Simulation summary

According to LAK + Boltzmann transport with a constant mean free path, AsPtSr (P6<sub>3</sub>/mmc) (cell and coordinates from the r²SCAN meta-GGA) (remark: the same calculation in r2SCAN missed its lab check; so anisotropic that a polycrystal's value can lie far from the mean) has an ordinary low-field Hall coefficient R<sub>H</sub> for B ∥ a at 295 K (negative for electrons) of 5.58 ×10⁻¹⁰ m³/C, a R<sub>H</sub> (ordinary, B → 0, B ∥ c, T = 295 K, negative if electron-like) of 5.10 ×10⁻¹⁰ m³/C and an orientation-averaged normal Hall coefficient at 295 K (low field, negative for n-type conduction) of 5.42 ×10⁻¹⁰ m³/C.
At the HSE06 level, a regular O atom near the interface between a-Al<sub>2</sub>O<sub>3</sub> and the bixbyite-structure In<sub>2</sub>O<sub>3</sub>(001) beneath it (5.1 Å into the amorphous Al2O3 from interface 2, total charge +1, reaction: O-H → H on another O, sought towards the channel's middle) (remark: one path at one site in one model; the reactants have a lower arrangement; not checked against measurements) shows an energy barrier from the initial state to the transition state of 0.49 eV and a total-energy change from initial to final state of 0.12 eV.
At the r²SCAN-D4//ωB97X-D3(BJ) level, the polar dissociation of an isolated RuS<sub>2</sub> molecule to RuS⁺ and S⁻ by electron impact (remark: not checked against measurements; a ground state's spin is unsure) shows a 0 K thermochemical threshold energy of 10.23 eV.
According to r²SCAN+rVV10, one CH4 molecule in borophosphosilicate glass with three B and two P to 14 Si (modelled as Si28B6P4O75) (at one cell's lowest site, centred 2.91 Å from the nearest atom of the undisturbed glass, closest contact H to O 2.40 Å, at rest) (remark: the glass is a bond-switching model) has a guest harm. vib. freq. (7th highest, glass fixed) of 1320 cm-1, a guest harm. vib. freq. (8th highest, glass fixed) of 1310 cm-1, a guest harm. vib. freq. (9th highest, glass fixed) of 1300 cm-1, a guest harm. vib. freq. (10th highest, glass fixed) of 210 cm-1, a guest harm. vib. freq. (11th highest, glass fixed) of 160 cm-1 and a guest harm. vib. freq. (12th highest, glass fixed) of 130 cm-1.
According to HSE06 at r²SCAN's lattice, a nearest-neighbor H<sub>i</sub>–H<sub>i</sub> pair in m-O<sub>2</sub>Zr (charge 0, C1 symmetry, local vibrational mode: the highest of 4, mainly a stretch of H-H) has a harmonic frequency ω of 4275 cm-1.
According to PBEsol, a Mn<sub>Al</sub> center in Al (Fm-3m) (remark: this method missed its lab check) has an elastic dipole P, with P<sub>ij</sub> = P δ<sub>ij</sub> (positive for expansion of the host) of -5.3 eV.
At the PBEsol + Landauer transport level, Sn on the Ni site at the (110) twin boundary in MnP-type NiSi (2.94 at/nm² of solute) (remark: the same calculation in r2SCAN missed its lab check on pure metals' clean boundaries; the solute changed the boundary's structure; may not be converged) shows an excess specific resistance relative to the clean boundary of 0.44 fΩ m², an area-normalized resistance of 1.59 fΩ m², an average reflection probability R of 49.5 % and an areal Landauer conductance of 0.3113 ×10¹⁵ S/m².
At the BEEF-vdW on rescaled rev-vdW-DF2 geometries level, the (112) slab of tetragonal WSi<sub>2</sub> with one C atom substituted at the W site 1.2 Å below its Si-terminated surface (C does not stay on-site when relaxed) (remark: the same calculation in rev-vdW-DF2 missed its lab check on pure metals; a host atom moved far off its site; metastable, as a structure with a displaced host atom lies lower; reference state: metastable, as a structure with a displaced host atom lies lower) shows a seg. energy (ref. like site at depth 5.1 Å, negative favors this site) of -1.83 eV.
At the HSE06 level, the oxygen interstitial in an orthorhombic Hf<sub>0.5</sub>Zr<sub>0.5</sub>O<sub>2</sub> capacitor with W(001) electrodes (N = 7.5×10¹³ cm⁻², 1.6 Å from the electrode's outermost plane at interface 2) (remark: one site in one model; only its sign was checked against measurements) shows a change in the barrier to electrons at the gate electrode (positive when the effective work function goes up) of 0.01 eV.
According to r2SCAN, a Ga atom (bonded to 5 O; to 6 O without the defect; 2.22 Å from the defect) at an O vacancy holding one H (charge +1; as H on metal; the missing O was bonded to 4 Ga; nearest metals Ga at 1.8 Å, Ga at 2.1 Å, Ga at 2.2 Å, Ga at 2.3 Å and Ga at 3.4 Å) in Ga<sub>2</sub>O<sub>3</sub> in the amorphous phase (remark: not checked against measurements; a learned potential made the glass; without the cell's charged background, about 0.2 eV higher per unit of positive charge; with the core hole its sign may differ) has an initial-state Ga 1s core-level binding energy shift relative to the Ga average in the defect-free film of -0.01 eV and an initial-state gallium 1s core-electron binding energy minus that of the same atom without the defect of 0.50 eV.
According to RPA@PBEsol//r²SCAN+rVV10, SiH4 adsorbed on α-cristobalite SiO2(101) with 4.9 Si-H per nm² (coverage 0.61 per nm², intact) (remark: not checked against measurements) has a ΔE<sub>ads</sub> (negative means binding) of -0.12 eV.
According to HSE06+rVV10 on r²SCAN+rVV10 geometries, single Li atom on a freestanding h-BN monolayer with a tetravacancy made by removing one boron atom and its three nearest neighbours (remark: the same calculation in r2SCAN+rVV10 missed its lab check) has an E<sub>sheet</sub> + E<sub>free</sub> atom − E<sub>sheet</sub>+atom at the most stable site of 1.31 eV and a relative energy of the deepest site (zero: adatom on pristine sheet) of -1.18 eV.
According to harmonic transition-state theory on r²SCAN+rVV10//rev-vdW-DF2, dissociation of adsorbed SiI<sub>2</sub>CH<sub>3</sub> into SiICH<sub>3</sub>* and I* on Si-terminated NbSi<sub>2</sub>(10-12) (remark: the same calculation in rev-vdW-DF2 missed its lab check on barriers) has a log10(k<sub>1</sub>/s⁻¹), forward step, T = 200 °C of 11.6, a log10(k<sub>1</sub>/s⁻¹), forward step, T = 300 °C of 11.8, a log10(k<sub>1</sub>/s⁻¹), forward step, T = 400 °C of 11.9 and a common logarithm of the rate constant of the back reaction in s⁻¹ per site, at 300 °C and unit coverages of 5.7.
According to r2SCAN, Sn-doped Σ9 (221)[1-10] symmetric tilt grain boundary in bcc Mo (ground-state solute position, one solute per 0.89 nm² of boundary) has a minimum Sn-Mo distance from the solute of 2.83 angstrom, an atoms-in-molecules (AIM) charge of the Sn solute atom of -0.05 e and a Voronoi volume V<sub>V</sub> of solute Sn of 19.8 Å^3.
According to LAK on r²SCAN geometries, a Ga atom (bonded to 4 O; 3.18 Å from the defect) at interstitial H (charge -1; as a hydroxyl; nearest metals Zn at 2.1 Å, Ga at 2.3 Å, Ga at 2.5 Å, In at 2.9 Å and In at 3.2 Å) in amorphous InGaZnO4 (cooled at 270 K/ps) (remark: such values missed their lab check; a learned potential made the glass; metals trap two of the electrons, and in HSE06 such forms are almost never as stable as charge +1; includes a lasting rearrangement of the glass) has a ⁷¹Ga quadrupole coupling C_Q (eQV_zz/h) of 20.5 MHz.
At the rev-vdW-DF2 level, Cl adatom on Rh(111) precovered with 9.9 O atoms per nm² (A = 1.01 nm²) (remark: the layer rearranges into a higher form than its reference, and a lower one may exist; the search may have missed a lower arrangement of the layer) shows a d<sub>min</sub>(Cl–Rh), adsorbate Cl to surface Rh of 2.27 angstrom.
At the ωB97M-V//r²SCAN+rVV10 level, H2S adsorbed on bare 4H-SiC(11-20) (coverage 0.93 per nm², intact) (remark: the same calculation in r2SCAN+rVV10 missed its lab check; at best metastable, as a reacted form is lower in r2SCAN+rVV10) shows a ΔE<sub>ads</sub> (negative means binding) of -1.14 eV.
According to HSE06 on r²SCAN geometries, a Zn atom (bonded to 4 O; 3.67 Å from the defect) at an O vacancy holding one H (charge +1; as H on metal; the missing O was bonded to 2 Ga and 1 Zn; nearest metals Ga at 1.7 Å, Zn at 2.9 Å, Ga at 3.0 Å, Zn at 3.4 Å and Zn at 3.4 Å) in amorphous Ga-Zn oxide (Ga:Zn = 1:2) (remark: such values missed their lab check; a learned potential made the glass) has a ⁶⁷Zn quadrupole coupling constant (C_Q) of 17.8 MHz.
According to PBEsol, a freestanding 1.73-nm-thick (100)-oriented thin film of Co (Fm-3m) (10 ML thick) has a DOS at E<sub>F</sub> of 1.16 states/(eV atom).
According to r2SCAN, an In atom (bonded to 6 O; 3.12 Å from the defect) at interstitial H (charge +1; as a hydroxyl; nearest metals In at 2.8 Å, Ga at 2.9 Å, In at 2.9 Å, In at 3.1 Å and In at 3.1 Å) in non-crystalline In-Ga oxide of metal composition In:Ga = 3:1 (remark: such values missed their lab check, which had only other elements; a learned potential made the glass; includes a lasting rearrangement of the glass) has a ¹¹⁵In nuclear quadrupole coupling constant (C_Q) of 253 MHz and an EFG asymmetry parameter η of 0.50.
According to B2GP-PLYP-D3(BJ)//ωB97X-D3(BJ), the gas-phase dissociative electron attachment e⁻ + SeOCl → SeCl + O⁻ (remark: not checked against measurements) has a 0 K thermochemical threshold energy of 2.51 eV.
According to optB88-vdW//rev-vdW-DF2, the decomposition of adsorbed Al(acac)Cl to adsorbed Al(acac) and an adsorbed chlorine atom on the Al/Rh-terminated (110) surface of RhAl (acac: acetylacetonate) (remark: this method puts whole depositions too far uphill) has an energy change of the surface reaction, each species adsorbed on its own of 0.22 eV.
According to PBE0-D3(BJ)//ωB97X-D3(BJ), the gas-phase dissociative electron attachment e⁻ + WO2Me2 → WO2Me + CH3⁻ (remark: not checked against measurements) has a 0 K thermochemical threshold energy of 3.59 eV.
At the transition-state theory on r²SCAN+rVV10 level, the reaction B-C + H2O → B-OH + H-C of one molecule with one B-C bond in amorphous SiBCN (hydrogen content 8 at.%, cell composition Si<sub>28</sub>B<sub>24</sub>N<sub>54</sub>C<sub>8</sub>H<sub>10</sub>) (at a representative 1.6 Å B–C bond, with the attacked B coordinated by 2 N and 1 C, and the leaving C by 4 B at 108°, 118° and 119° to that bond) (remark: not checked against measurements; the glass is a bond-switching model; this glass's gap and easiest reactions may be those of defects; no tunnelling or back reaction) shows an intrinsic rate constant at 400 °C with the molecule in place at the bond (log10 of the value in s⁻¹) of 0.8, a log10 of the number of reactions per bond per second at 400 °C when equilibrated with the gas at 1 bar of -3.3, an intrinsic rate constant at 900 °C with the molecule in place at the bond (log10 of the value in s⁻¹) of 5.8 and a log10 of the number of reactions per bond per second at 900 °C when equilibrated with the gas at 1 bar of 0.3.
According to ωB97M-V/SMD//B3LYP-D4 with no outer waters, aqueous [Bi(NH3)2(OH)(H2O)3]²⁺ (roughly octahedral, singlet) has an IAO charge on Bi of 1.72 e, a mean q<sub>IAO</sub> per NH₃ ligand of 0.28 e, a mean net charge per inner-sphere water molecule in the intrinsic atomic orbital basis of 0.09 e, an OH ligand charge (IAO) of -0.57 e and a highest IAO charge on any H atom of 0.428 e.
At the B2GP-PLYP-D3(BJ)//ωB97X-D3(BJ) level, the gas-phase dissociation GeMe3(OAc) → GeMe3 + OAc (remark: not checked against measurements) shows a ΔE<sub>diss</sub>(0 K) of 4.47 eV.
At the a mean-field microkinetic model on rev-vdW-DF2 (worse than guessing on published processes) level, thermal ALD of CuAl2 on Al-terminated θ-CuAl2(001) from [CuCl]3, then AlH3(N(CH3)3) (doses: 10 Pa for 2 s then 100 Pa for 10 s, with 5 s purges) (remark: this model missed its lab check; growth from the precursor alone may be false; some by-products' volatility is assumed; saturation is unsure, as dense layers rebuild the surface; unlimited, CVD-like growth from an endless supply of gas, off the film's composition; the amount may depend on the film's assumed reach; the co-reactant alone keeps depositing its own metal) shows a net growth per cycle (GPC) of Al at 400 °C of 1.1e+07 atoms/nm² and a net growth per cycle (GPC) of Cu at 400 °C of 89 atoms/nm².
At the RPBE level, the interface joining the (111) face of fcc silver to the (0001) face of hcp ruthenium (stack given from the bottom upwards, 12:13 matched surface cells, coherency strain up to 1.6%, azimuthal misorientation 16° between successive crystals' close-packed rows) (remark: the same calculation in r2SCAN missed its lab check; an idealized interface) shows a W<sub>ad</sub> (Ru on Ag) of 1.76 J/m2.
At the PBEsol level, a single Ru adatom on Ru(0001) with a 3:1 Ru:Pb mixed surface layer (remark: the added element's arrangement is assumed) shows a minimum adatom–Ru distance at the TS of the lowest-barrier hop of 2.19 angstrom, a h<sub>TS</sub> of the easiest hop (zero at the clean surface's outermost atom) of 1.08 angstrom, a Bader charge at the saddle point of the lowest-barrier hop of -0.12 e and an absolute Hirshfeld spin moment of the adatom at the saddle point of the easiest hop of 0.00 μ_B.
According to r²SCAN ΔSCF on r²SCAN+rVV10 geometries, a surface W atom (bonded to 10 W, and to B and 2 Cl of the adsorbate; 0.2 Å above the adsorbate-free surface's top heavy atom) beside reacted BCl3 (split into BCl (on W) and 2 × Cl (on W)) on adsorbate-free W(110) (adsorbate coverage of 0.88 per nm²) (remark: its lab check passed, but had no case like this; other products may be lower) has a W 4f7/2 BE (vs. E<sub>F</sub>, one-point calibration to experiment) of 31.50 eV, a W 4f7/2 chemical shift referenced to the substrate's own W 4f7/2 line of 0.11 eV, an initial-state contribution to the W 4f7/2 core-level shift relative to the substrate peak of 0.35 eV and a final-state contribution to the W 4f7/2 core-level shift relative to the substrate peak of -0.24 eV.
At the DLPNO-CCSD(T)/CBS//B3LYP-D4 plus ωB97M-V/SMD solvation level, hydrolytic P–O bond scission of PH(O)(OCH<sub>2</sub>CH<sub>3</sub>)-OCH<sub>2</sub>CH<sub>3</sub> by H<sub>3</sub>O⁺ in aqueous acid (1 M etchant, 3 more waters treated explicitly, associative channel) (remark: this method missed its lab check; a lower path may exist; probably too high, as the hydronium must stay beside the bond) shows a maximum Gibbs energy rise from the reactants or any minimum to a later transition state at 25 °C of 122.3 kJ/mol and a per-bond log10 TST rate (rate in s⁻¹) for 1 M etchant at T = 25 °C of -8.6.
At the ωB97X-D3(BJ) level, the gas-phase ligand exchange MoO2(acac)2 + AlH3 → MoH(O)2(acac) + AlH2(acac) (acac: acetylacetonate) shows a r(Mo–O) of the reacting bond in the first reactant of 2.00 angstrom, a MBO of the reacting Mo–O bond in reactant 1 of 0.95, a Hirshfeld atomic charge on molybdenum in reactant 1 of 0.93 e, a separation between the Al and H atoms of the second reactant's reacting bond of 1.59 angstrom, a Mayer bond order of the second reactant's reacting aluminum–hydrogen bond of 0.95 and a Hirshfeld (stockholder) charge of aluminum in the second reactant of 0.49 e.